When an O atom (neighbours Ga at 1.93 Å (which has 4 O), Zn at 2.01 Å (5 O), Zn at 2.06 Å (4 O), In at 2.23 Å (6 O); 3.59 Å from the defect) at an O vacancy (charge +2; the missing O was bonded to 1 In and 3 Zn; nearest metals Zn at 2.0 Å, In at 2.2 Å, Zn at 2.4 Å, Zn at 2.7 Å and Zn at 3.3 Å) in amorphous-phase InGaZnO4 (1 eV broadening, energy scale calibrated to ZnO's measured peak) is calculated with r2SCAN with half a core hole (remark: such values missed their lab check; a learned potential made the glass; includes a lasting rearrangement of the glass), the leading-edge position of the O K-edge XAS at σ_abs = 0.25 Mb is 532.14 eV, the center of mass of the O K-edge XAS spectrum between 528 and 548 eV is 538.69 eV, the O K-edge XANES peak energy (peak 1 of 4) is 534.4 eV, the O K-edge NEXAFS peak energy (2nd peak out of 4) is 537.6 eV, the photon energy at the 3rd of 4 O K-edge absorption maxima is 540.3 eV and the energy of the 4th of 4 peaks in the oxygen K-edge X-ray absorption spectrum is 543.4 eV.